| crystal | symmetry | system | functional | remark | substitution energy E_sub [eV] |
|---|---|---|---|---|---|
| Si | - | Al_Si, 1 of 32 replaced | DFT-r2SCAN | doubtful: it includes the strain energy of another functional's geometry | 0.90 |
| Pt3Al | P4/mbm, tetragonal | Ni_Pt (site 1 of 3), 1 of 24 replaced | MACE-MPA-0 (machine-learned potential) | - | 0.15 |
| Mg2SO | P4/mmm, tetragonal | N_S, doped at 1 in 8, biaxially strained by +0.5% in the (001) plane | PET-MAD-S 1.6+D3(BJ) (machine-learned potential) | - | 1.88 |
| GeSi2N4 | Cc, monoclinic | Ga_Ge, 1 of 4 replaced | DFT-PBEsol | - | 0.80 |